Computed values

Calculations on Au8Zn2Sn (100) (C2/m, No. 12) (21.2 Å thick) with r2SCAN+SOC yield a work function of 4.9 eV.
Calculations on the (101) surface of Hf5MnSb2 (I4/mcm) (7.3 Å film) with GGA-PBEsol yield a work function of 3.7 eV.
With GGA-PBEsol, we obtain for TiNiAg (110) (I4mm, No. 107) (11.2 Å thick) a work function of 4.6 eV.
Calculations on Zr3NiCu2Al3 (10-10) (P-62m, No. 189) (16.9 Å thick) with r2SCAN meta-GGA yield a work function of 3.3 eV.